Within WC, MnLi₂Cl₄ (No. 121) (+0.8% biaxial strain in the (001) plane) is found to have a net spin moment of 0.71 Bohr magnetons per atom.
WRuO₄ (No. 65) was studied in DFT-r2SCAN, where its enthalpy of formation equals -1.70 eV per atom.